| compound | case | theory | remark | result |
|---|---|---|---|---|
| a-SiO$_2$ with a surface OH coverage of 4.1 per nm² | reaction [C2H3O2]* + MoO2Br2 → Br* + [C2H3O2]MoO2Br at a full inhibitor layer of acetic acid (bound by AcOH + OH* → C2H3O2* + H2O; 3.4 per nm²), less one molecule per cell,, lateral cell area 1.45 nm², under 10 Pa of gas | transition-state theory on rev-vdW-DF2//r2SCAN+rVV10 | not checked against measurements; one patch of a glass that a learned potential made; the slab has a lower form; with estimated vibrations | log10 of the net turnover frequency in s⁻¹ at 250 °C, neglecting competing reactions -11.1; log10 of the net turnover frequency in s⁻¹ at 400 °C, neglecting competing reactions -8.8; log10 of the net turnover frequency in s⁻¹ at 550 °C, neglecting competing reactions -7.3 |
| clean W(110) | reaction [C7H5O]* + Hf(NMe2)4 → NMe2* + [C7H5O]Hf(NMe2)3* (Hf(NMe2)4 = tetrakis(dimethylamido)hafnium) at a full inhibitor layer of benzaldehyde (bound by benzaldehyde → C7H5O* + ½ H2; 2.0 per nm²), lateral cell area 1.48 nm², under 10 Pa of gas | transition-state theory on rev-vdW-DF2//r2SCAN+rVV10 | not checked against measurements; an unconfirmed saddle; the product can fall back, so it assumes a further step that takes 1 s; with estimated vibrations | log10 of the net turnover frequency in s⁻¹ at 150 °C, neglecting competing reactions -9.1; log10 of the net turnover frequency in s⁻¹ at 250 °C, neglecting competing reactions -9.9; log10 of the net turnover frequency in s⁻¹ at 350 °C, neglecting competing reactions -11.4 |
| clean Cu(111) | reaction CoCp2 → C10H9Co* + H* (by C-H scission; CoCp2 = bis(cyclopentadienyl)cobalt) at a full inhibitor layer of aniline (bound by aniline → C6H6N* + ½ H2; 5.4 per nm²), less one molecule per cell,, lateral cell area 1.48 nm², under 10 Pa of gas | transition-state theory on optB88-vdW//r2SCAN+rVV10 | not checked against measurements; a higher saddle may lie on the way; an unconfirmed saddle; assumes that the H is carried off; with estimated vibrations | log10 of the net turnover frequency in s⁻¹ at 150 °C, neglecting competing reactions -33.0; log10 of the net turnover frequency in s⁻¹ at 250 °C, neglecting competing reactions -26.9; log10 of the net turnover frequency in s⁻¹ at 350 °C, neglecting competing reactions -22.8 |
| clean Ru(0001) | reaction Mo(NMe2)4 → C8H23MoN4* + H* (by C-H scission; Mo(NMe2)4 = tetrakis(dimethylamido)molybdenum), lateral cell area 1.01 nm², under 10 Pa of gas | transition-state theory on rev-vdW-DF2//r2SCAN+rVV10 | this method missed its lab check on sticking probabilities; crowded by its periodic images | log10 of the net turnover frequency in s⁻¹ at 150 °C, neglecting competing reactions 4.2; log10 of the net turnover frequency in s⁻¹ at 250 °C, neglecting competing reactions 4.1; log10 of the net turnover frequency in s⁻¹ at 350 °C, neglecting competing reactions 4.1; log10 of the net turnover frequency in s⁻¹ at 450 °C, neglecting competing reactions 4.1 |
| amorphous Al2O3 with 7.2 OH per nm² | reaction O-[C3H9Si]* + HfCl4 → O-HfCl3* + [C3H9Si]Cl at a full inhibitor layer of (dimethylamino)trimethylsilane (bound by SiMe3(NMe2) + H* → SiC3H9* + C2H7N; 2.7 per nm²), less one molecule per cell,, 1.11 nm² cell, gas at 10 Pa | transition-state theory on rev-vdW-DF2//r2SCAN+rVV10 | not checked against measurements; one patch of a glass that a learned potential made; the slab has a lower form; with estimated vibrations | log10 of the net turnover frequency in s⁻¹ at 150 °C, neglecting competing reactions -7.6; log10 of the net turnover frequency in s⁻¹ at 250 °C, neglecting competing reactions -3.7; log10 of the net turnover frequency in s⁻¹ at 350 °C, neglecting competing reactions -2.5 |
| a-Si$_3$N$_4$ with 4.3 NH$_2$/nm² and 4.3 NH/nm² | reaction [CH3O3S]* + HfCp(NMe2)3 → NMe2* + [CH3O3S]Hf(C5H5)(NMe2)2 (HfCp(NMe2)3 = (cyclopentadienyl)tris(dimethylamido)hafnium) at a full inhibitor layer of methanesulfonic acid (bound by MeSO3H + NH2* → CH3SO3* + NH3; 3.4 per nm²), lateral cell area 1.16 nm², under 10 Pa of gas | transition-state theory on rev-vdW-DF2//r2SCAN+rVV10 | not checked against measurements; from a constrained structure, not a true saddle; its edge-sharing tetrahedra may be unusually reactive; one patch of a glass that a learned potential made; the final products' energy is unknown; the slab has a lower form; with estimated vibrations | log10 of the net turnover frequency in s⁻¹ at 150 °C, neglecting competing reactions -47.2; log10 of the net turnover frequency in s⁻¹ at 250 °C, neglecting competing reactions -39.0; log10 of the net turnover frequency in s⁻¹ at 350 °C, neglecting competing reactions -33.4 |
| a-HfO$_2$ with a surface OH coverage of 6.7 per nm² | reaction O-H* + Hf(MeCp)2Me(OMe) → O-Hf(MeCp)2(OMe)* + CH4 (Hf(MeCp)2Me(OMe) = methoxo(methyl)bis(methylcyclopentadienyl)hafnium) at a full inhibitor layer of aniline (bound by aniline + OH* → C6H6N* + H2O; 4.2 per nm²), less one molecule per cell,, lateral cell area 1.19 nm², under 10 Pa of gas | transition-state theory on ωB97M-V//r2SCAN+rVV10 | not checked against measurements; a surface atom is drawn up, over an unknown barrier; an unconfirmed saddle; one patch of a glass that a learned potential made; with estimated vibrations | log10 of the net turnover frequency in s⁻¹ at 150 °C, neglecting competing reactions -22.7; log10 of the net turnover frequency in s⁻¹ at 250 °C, neglecting competing reactions -19.2; log10 of the net turnover frequency in s⁻¹ at 350 °C, neglecting competing reactions -16.9 |
| clean TiN (100) facet | reaction Ru(PhEt)(Et-chd) → Ru(PhEt)* + Et-chd* (Ru(PhEt)(Et-chd) = (1-ethyl-1,4-cyclohexadiene)(ethylbenzene)ruthenium), lateral cell area 1.16 nm², under 10 Pa of gas | transition-state theory on rev-vdW-DF2//r2SCAN+rVV10 | this method missed its lab check on sticking probabilities; a by-product's leaving isn't counted; a lower path may exist; a lower, reacted state exists; crowded by its periodic images; other bonds change too; the saddle may be that of another motion | log10 of the net turnover frequency in s⁻¹ at 150 °C, neglecting competing reactions -6.5; log10 of the net turnover frequency in s⁻¹ at 250 °C, neglecting competing reactions -5.5; log10 of the net turnover frequency in s⁻¹ at 350 °C, neglecting competing reactions -4.8; log10 of the net turnover frequency in s⁻¹ at 450 °C, neglecting competing reactions -4.3 |